DFT results

With ωB97M-V//r2SCAN+rVV10, we obtain for the reaction Ga* + H(Me2amd)(g) → Ga(Me2amd)* + H* (on O) (Me2amd = N,N'-dimethylacetamidinate) at a top Ga atom (originally bonded to 3 O) on bare β-Ga2O3(010) (1.37 nm² cell) (remark: not checked against measurements; the surface is metastable, as it has a lower form) a ΔE_uptake of the ligand of -3.72 eV.
Calculations on the gas-phase addition WOF4 + HI → W(OH)F4I with transition-state theory with Eckart tunneling on ωB97M-V//ωB97X-D3(BJ) (remark: not checked against measurements; may be far slower at low pressure) yield a log₁₀[k∞(100 °C)/(cm³ molec⁻¹ s⁻¹)] of -27.5, a log₁₀[k∞(200 °C)/(cm³ molec⁻¹ s⁻¹)] of -24.5, a log₁₀[k∞(300 °C)/(cm³ molec⁻¹ s⁻¹)] of -22.5 and a log₁₀[k∞(400 °C)/(cm³ molec⁻¹ s⁻¹)] of -21.0.
Calculations on a C atom (bonded to H, O and 2 C) of intact adsorbed AlMe2(OiPr) on bare Ir(111) (coverage 0.98 per nm²) with PBEsol ΔSCF on r2SCAN+rVV10 geometries (remark: not checked against measurements; partly dissociated, with a bond stretched by over 18%) yield a core-level C 1s binding-energy shift (relative to C bonded to H, O and 2 C in gaseous AlMe2(OiPr), after adding the adsorbate-free surface's work function) of -0.65 eV.
With r2SCAN+rVV10, we obtain for the etch step HBr(g) → Br (on 1 Ir) + H (on 1 O) (HBr splitting its H-Br bond, starting over Ir and O) on clean IrO2(110) (lateral cell area of 1.20 nm²) (remark: not checked against measurements; no saddle was found) a reaction barrier with respect to the path's starting point of 0.00 eV.